compound & space group & functional & remark & orientationally averaged effective hole mass (harmonic average) [m_e] \\
\hline
HfHgO3 & R32 & GGA-PBEsol & doubtful: the gap is so narrow that the bands may be inverted & 0.381 \\
Zr2Si2SO7 & Cm & r²SCAN & - & 1.577 \\
Zn8SeS6O & F-43m & PBE+D4+U & - & 0.402 \\
La3YAl4O12 & Im-3m & r2SCAN+D3(BJ)-ATM & doubtful & 0.871 \\